DFT results

| formula | theory | remark | log10 of the forward rate constant in s⁻¹ (200 °C) | log10 of the forward rate constant in s⁻¹ (300 °C) | log10 of the forward rate constant in s⁻¹ (400 °C) | log10 of the backward rate constant in s⁻¹ (300 °C, per site at unit coverages) |
|---|---|---|---|---|---|---|
| Al(C2H5)Cl(ads) → Al(C2H5)(ads) + Cl(ads) on Al-terminated γ-TiAl(110) | harmonic transition-state theory on optB88-vdW//rev-vdW-DF2 | the same calculation in rev-vdW-DF2 missed its lab check on barriers | 10.8 | 11.1 | 11.3 | 12.2 |